r2SCAN predicts that WTi2Si2 (P4/mbm) has a shear modulus μ of 125 GPa, a Young's modulus E of 308 GPa, a Poisson's ratio ν of 0.23, a volumetric mass density of 7.60 g/cm3, a B of 187 GPa and a universal elastic anisotropy index of 0.24.

r²SCAN+U predicts that VNbMg2O6 (R3) has a shear modulus μ of 78.4 GPa, a Young's modulus E of 206 GPa, a Poisson's ratio ν of 0.31, a volumetric mass density of 4.53 g/cm3, a B of 184 GPa and a universal elastic anisotropy index of 0.34.

r2SCAN gives YSc3O (P21/c) a shear modulus μ of 43.2 GPa, a Young's modulus E of 107 GPa, a Poisson's ratio ν of 0.24, a volumetric mass density of 3.85 g/cm3, a B of 67.7 GPa and a universal elastic anisotropy index of 0.19.

r²SCAN+rVV10 gives C6H4O2N2 (P-1) a shear modulus μ of 6.3 GPa, a Young's modulus E of 16.2 GPa, a Poisson's ratio ν of 0.29, a volumetric mass density of 1.62 g/cm3, a B of 11.4 GPa and a universal elastic anisotropy index of 6.6.

r2SCAN gives Rh2RuZr3 (P4/mmm) a shear modulus μ of 41.3 GPa, a Young's modulus E of 115 GPa, a Poisson's ratio ν of 0.39, a volumetric mass density of 9.17 g/cm3, a B of 181 GPa and a universal elastic anisotropy index of 0.84.

r2SCAN predicts that PdNiSrGe2 (I-4m2) has a shear modulus μ of 37.3 GPa, a Young's modulus E of 96.9 GPa, a Poisson's ratio ν of 0.30, a volumetric mass density of 7.00 g/cm3, a B of 79.6 GPa and a universal elastic anisotropy index of 0.43.

r2SCAN gives Re7U4Si6 (Im-3m) a shear modulus μ of 120 GPa, a Young's modulus E of 303 GPa, a Poisson's ratio ν of 0.26, a volumetric mass density of 14.5 g/cm3, a B of 213 GPa and a universal elastic anisotropy index of 0.00.

r2SCAN predicts that Pd9In2Sb (P4/mmm) has a shear modulus μ of 46.9 GPa, a Young's modulus E of 128 GPa, a Poisson's ratio ν of 0.37, a volumetric mass density of 11.3 g/cm3, a B of 162 GPa and a universal elastic anisotropy index of 1.3.

When AgInTe2 (chalcopyrite, I-42d) is measured, the density is 6.12 g/cm³ (X-ray) and the bulk modulus is 29.6 GPa. r²SCAN+rVV10 predicts that silver indium ditelluride (AgInTe2) (P-4m2) has a shear modulus μ of 13.4 GPa, a Young's modulus E of 36.7 GPa, a Poisson's ratio ν of 0.36, a volumetric mass density of 5.94 g/cm3, a B of 45.0 GPa and a universal elastic anisotropy index of 1.0.

r2SCAN predicts that ZnSrBaN2 (I4mm) has a shear modulus μ of 28.9 GPa, a Young's modulus E of 75.3 GPa, a Poisson's ratio ν of 0.30, a volumetric mass density of 5.07 g/cm3, a B of 62.3 GPa and a universal elastic anisotropy index of 0.91.

r2SCAN gives SrSiF (R-3m) a shear modulus μ of 41.8 GPa, a Young's modulus E of 103 GPa, a Poisson's ratio ν of 0.24, a volumetric mass density of 3.71 g/cm3, a B of 64.6 GPa and a universal elastic anisotropy index of 0.25.

r²SCAN+rVV10 predicts that K2As2P (Fmmm) has a shear modulus μ of 10.2 GPa, a Young's modulus E of 25.8 GPa, a Poisson's ratio ν of 0.27, a volumetric mass density of 2.88 g/cm3, a B of 17.9 GPa and a universal elastic anisotropy index of 0.74.

r2SCAN predicts that ordered Ta0.5Nb0.5W2 (C2/m) has a shear modulus μ of 125 GPa, a Young's modulus E of 325 GPa, a Poisson's ratio ν of 0.30, a volumetric mass density of 16.9 g/cm3, a B of 273 GPa and a universal elastic anisotropy index of 0.07.

r2SCAN gives MnCrTa (Imma) a shear modulus μ of 90.9 GPa, a Young's modulus E of 235 GPa, a Poisson's ratio ν of 0.29, a volumetric mass density of 11.6 g/cm3, a B of 188 GPa and a universal elastic anisotropy index of 0.14.

r2SCAN predicts that Ta5Hf (Cmmm) has a shear modulus μ of 58.8 GPa, a Young's modulus E of 159 GPa, a Poisson's ratio ν of 0.35, a volumetric mass density of 16.1 g/cm3, a B of 178 GPa and a universal elastic anisotropy index of 0.35.

r²SCAN+rVV10 gives C25H28O4 (P1) a shear modulus μ of 5.1 GPa, a Young's modulus E of 13.5 GPa, a Poisson's ratio ν of 0.33, a volumetric mass density of 1.35 g/cm3, a B of 13.1 GPa and a universal elastic anisotropy index of 3.7.

r2SCAN predicts that AlAgBa3 (P21/m) has a shear modulus μ of 7.2 GPa, a Young's modulus E of 19.0 GPa, a Poisson's ratio ν of 0.31, a volumetric mass density of 4.33 g/cm3, a B of 16.6 GPa and a universal elastic anisotropy index of 0.84.

r2SCAN gives Ba2In2Ge (C2/m) a shear modulus μ of 19.6 GPa, a Young's modulus E of 48.7 GPa, a Poisson's ratio ν of 0.24, a volumetric mass density of 5.42 g/cm3, a B of 31.1 GPa and a universal elastic anisotropy index of 0.61.

r²SCAN+rVV10 predicts that BiPtCa (F-43m) has a shear modulus μ of 29.4 GPa, a Young's modulus E of 78.0 GPa, a Poisson's ratio ν of 0.33, a volumetric mass density of 9.73 g/cm3, a B of 75.6 GPa and a universal elastic anisotropy index of 0.31.

In the lab, CoSe2 (Pa-3) shows a density of 7.1618 g/cm³ (300 K). r2SCAN gives CoSe2 (C2/m) a shear modulus μ of 63.0 GPa, a Young's modulus E of 156 GPa, a Poisson's ratio ν of 0.24, a volumetric mass density of 6.98 g/cm3, a B of 95.6 GPa and a universal elastic anisotropy index of 0.28.

r2SCAN gives Ca2RhIn6 (P-3m1) a shear modulus μ of 16.3 GPa, a Young's modulus E of 44.7 GPa, a Poisson's ratio ν of 0.37, a volumetric mass density of 6.58 g/cm3, a B of 57.2 GPa and a universal elastic anisotropy index of 0.82.

r2SCAN gives RuCu2Ba3O9 (P-3m1) a shear modulus μ of 51.0 GPa, a Young's modulus E of 135 GPa, a Poisson's ratio ν of 0.32, a volumetric mass density of 6.82 g/cm3, a B of 124 GPa and a universal elastic anisotropy index of 2.8.

r2SCAN predicts that GaNi2Si3 (C2221) has a shear modulus μ of 101 GPa, a Young's modulus E of 251 GPa, a Poisson's ratio ν of 0.25, a volumetric mass density of 5.78 g/cm3, a B of 164 GPa and a universal elastic anisotropy index of 0.02.

r²SCAN+rVV10 predicts that GeSb4Se7 (P-3m1) has a shear modulus μ of 24.2 GPa, a Young's modulus E of 59.8 GPa, a Poisson's ratio ν of 0.24, a volumetric mass density of 5.85 g/cm3, a B of 34.6 GPa and a universal elastic anisotropy index of 1.4.